[PBEsol ΔSCF on r²SCAN+rVV10 geometries] hydroxylated (111)-oriented slab of bixbyite Y2O3 with 3.1 bridged OH groups per nm², surface Y atom (bonded to 5 O, and to N of the adsorbate; 1.3 Å below the adsorbate-free surface's top heavy atom; one of 2 alike) beside the adsorbed product of the step O-H* + Ti(NMe2)4 → O-Ti(NMe2)3* + HNMe2, adsorption density 0.52 nm⁻² (remark: its lab check passed, but had no case like this; the product may have lower forms; less sure for a transition metal in a compound): Y 3d5/2 chemical shift referenced to the substrate's own Y 3d5/2 line = 0.10 eV